compound, space group, method, computed Eg^dir [eV]
NaVCl6, #15, HSE06, 1.83